Computed values

Compound  Space group  Method  Remark  ΔHf [eV/atom]
CaFHO  Pmn2₁  SevenNet-0 (machine-learned potential)  -  -2.67
Mg₂Pb₂S₃Se  Pmm2  r2SCAN+SOC  -  -0.92
AlCu₂InSe₄  I-4  r2SCAN  -  -0.65
LaAlSi  P-6m2  RPA@r2SCAN  doubtful: it includes the strain energy of another functional's geometry  -0.72